Computed values

- orthorhombic Cu2GeTe3 in Imm2, no. 44, -1% isotropic strain within the (010) plane: r2SCAN longest distance from Cu to its first shell of neighbours 2.558 Å, strain normal to the (010) plane 0.725 %
- monoclinic CuCl3 in C2/m, no. 12, -2.4% strain applied along the [001] axis: r2SCAN+D3(BJ) longest distance from Cu to its first shell of neighbours 2.333 Å, mean transverse strain 0.509 %